| formula | symmetry | system | functional | remark | magnetization M [μB/atom] |
|---|---|---|---|---|---|
| Mo1 S3 Se3 Ti1 Zr1 | R3, no. 146 | - | rev-vdW-DF2 | - | 0.09 |
| C$_{6}$H$_{8}$Cl$_{6}$Cu$_{2}$N$_{4}$ | P$\bar{1}$, no. 2 | -2.4% biaxial strain in the (001) plane, other dimensions held | M11 | not the ground state | 0.08 |
| Cr1 Rh2 Te4 | C2/m, no. 12 | - | DFT-HSE06 | - | 0.58 |
| Cr1 Pt6 Ru2 | C2/m, no. 12 | - | r2SCAN+rVV10 | not the ground state; doubtful | 0.05 |
| Co1 Mn1 Ni6 Pt6 | Cm, no. 8 | - | DFT-PBEsol | - | 0.76 |
| Hg2 Mg1 Mn2 Te5 | Cm, no. 8 | on the lattice of MgCd2Hg2Te5 | DFT-r2SCAN | - | 1.00 |
| Co4 Ga1 Ni3 | I4/mmm, no. 139 | +1% biaxial strain in the (001) plane | DFT-PBEsol | - | 0.90 |
| Fe1 Mn1 Si2 | P2$_{1}$, no. 4 | - | DFT-PBEsol | - | 0.22 |
| Cr1 O8 Rb1 Se2 | P$\bar{3}$, no. 147 | spins up-up-down | DFT-PBEsol | - | 0.08 |
| Fe5 Mn2 Pd1 | P4mm, no. 99 | - | DFT-PBEsol | - | 1.84 |
| Au8 Fe3 | C2/m, no. 12 | spins alternating (010) planes | mBEEF | - | 0.00 |
| VS2 | Pa-3 | spins up-up-down-down | DFT-HSE06 | - | 0.00 |
| Cu1 Ni2 | P$\bar{3}$m1, no. 164 | - | AM05 | - | 0.29 |
| FeBr3 | R-3 | at 0.5 GPa | mBEEF | - | 0.00 |
| Au2 Gd1 Si2 | P4/nmm, no. 129 | - | DFT-PBEsol | - | 1.39 |
| Hf2 S4 Te2 V1 | Cm, no. 8 | - | r2SCAN+D3(BJ) | - | 0.17 |
| Bi1 Cl6 V1 | R$\bar{3}$, no. 148 | - | BEEF-vdW | - | 0.25 |
| Co1 Ni4 | I4/mmm, no. 139 | on the lattice of RhNi4 | DFT-PBEsol | - | 0.85 |
| Hg3 Ru2 Y1 | P6/mmm, no. 191 | - | DFT-r2SCAN | - | 0.36 |
| Mn2 Sn2 Y1 | I4/mmm, no. 139 | - | DFT (LDA) | not the ground state | 1.29 |
| F6 Nb1 V1 | Fm$\bar{3}$m, no. 225 | - | MS0 | not the ground state | 0.25 |
| F6 Ni1 Pb2 | P$\bar{3}$m1, no. 164 | on the lattice of Ba2NiF6 | DFT-HSE06 | - | 0.22 |
| WMnPd4 | P4/mmm | - | PBEsol+SOC | not the ground state | 0.75 |
| As2 La2 Mn1 Se2 Zn1 | P$\bar{4}$m2, no. 115 | - | TM | not the ground state | 0.00 |